First-principles data

| Crystal | Symmetry | Functional | est. Ce(III) 5d-to-4f transition energy in emission [eV] |
|---|---|---|---|
| LaBO3 | C2/c | an estimate of Ce³⁺'s light (r2SCAN+U ΔSCF and a learned potential's force constants, scaled to measurement) | 3.31 |